When a-LaZrON (19.8 at.% La, 19.8 at.% Zr, 42.2 at.% O and 18.1 at.% N) is calculated with r2SCAN+rVV10 (remark: a learned potential made the glass), the harmonic specific heat at 500 K is 0.417 J/g·K and the harmonic specific heat at 600 K is 0.428 J/g·K.